Calculated properties

Crystal & Symmetry & Theory & Remark & ΔEf [eV per atom] \\
\hline
tetragonal NbPd2Al & #123 & RPA@r²SCAN & - & -0.62 \\
cubic MoZn4 & #229 & HSE06 & doubtful & 0.62 \\
monoclinic Be2Sn2P3Sb & #5 & r2SCAN & - & -0.19 \\
rhombohedral BaAg2Zn & #166 & HSE06 & - & -0.21 \\
Fe2InGe & Fm-3m & SevenNet-0 (machine-learned potential) & not the ground state & 0.16 \\
trigonal ScTiSnN & #164 & HSE06 & - & -1.24 \\
rhombohedral Ge2HfN4 & #160 & PET-MAD-S 1.6 (machine-learned potential) & - & -0.55 \\
tetragonal YCu4Al2 & #139 & HSE06 & doubtful: it includes the strain energy of another functional's geometry & -0.37 \\
Ba4Ga4AlSi3 & I-42m & MACE-MPA-0 (machine-learned potential) & - & -0.31 \\
tetragonal Bi2O2BrI & #99 & PBEsol+D3(BJ) & doubtful: it relaxed to a cell whose proportions differ from the given one's by over 8% & -1.37 \\
Mg3Y2Zr & P4/mmm & PBEsol & - & -0.01 \\
tetragonal CdGa2S4 & #111 & N12 & - & -0.65 \\
SrFe2S4 & I4/m & r2SCAN & - & -1.10 \\
Ca2MgS3 & P-3m1 & LDA & - & -2.09 \\
MoIr5Al4 & P4/mmm & BEEF-vdW & - & -0.81 \\
trigonal BSeF & #156 & LDA & doubtful: it includes the strain energy of another functional's geometry & -1.39 \\
orthorhombic Pt2CuGa & #65 & r2SCAN & - & -0.48 \\
V3Rh5 & Amm2 & HSE06 & - & -0.46 \\
monoclinic Lu2Si2O7 & #14 & r2SCAN & - & -3.49 \\
rhombohedral ordered PbS0.8Te0.2 & #166 & WC & doubtful: it includes the strain energy of another functional's geometry & -0.57 \\
rhombohedral ordered ZnS0.25Te0.75 & #160 & PBEsol & - & -0.45 \\
Cs3Au2I & Immm & r2SCAN & - & -0.83 \\
trigonal KIrTe2 & #164 & LDA+SOC & - & -0.53 \\
trigonal V3PtS3Se5 & #156 & r2SCAN & doubtful: it includes the strain energy of another functional's geometry & -0.77 \\
tetragonal BeMgSnSiP4 & #82 & r2SCAN & - & -0.36 \\
rhombohedral ordered Ga0.5In0.5Bi & #160 & PBEsol & - & 0.07 \\
monoclinic MgZn5CdTe7 & #8 & r²SCAN+rVV10 & - & -0.59 \\
rhombohedral Ba2AuN & #160 & LDA & - & -0.79 \\
tetragonal Ti3VC2N2 & #99 & optB86b-vdW & - & -1.35 \\
rhombohedral TiNb3Cu2Al6 & #160 & HSE06 & - & -0.47 \\
Al4BNPAs3 & Cm & PBEsol & - & -0.19 \\
TaRh5 & Cmmm & RPA@r²SCAN & - & -0.40 \\